DFT results

Sc3Si (space group Pnma) | HSE06 | density of states within about 0.4 eV of the Fermi level 0.777 states/eV per atom
MgZrTiO<sub>5</sub> (space group C2/m, no. 12) | r²SCAN (remark: doubtful) | electron effective mass 3.49 m_e
Ca<sub>4</sub>H<sub>2</sub>F<sub>2</sub>BrCl<sub>3</sub> (space group Fmm2, no. 42) | r2SCAN+D3(BJ) | bulk modulus 45 GPa
Hf<sub>6</sub>GaBi<sub>2</sub> (space group P-62m, no. 189), (10-10) slab, 13.1-Å-thick slab | HSE06 | density of states within about 0.2 eV of the Fermi level 0.622 states/eV per atom